Simulation summary

Ga on Zn's site next to Li on Zn's site in wurtzite ZnO in P63mc (charge 0, atom: Li with 4 O at 1.95 to 2.06 Å, part of the defect) was studied in PBEsol ΔSCF on r2SCAN geometries (remark: such values missed their lab check, which had only other elements), where its Li 1s core-level binding energy shift relative to substitutional Li on the Zn site in charge state -1 equals 0.51 eV.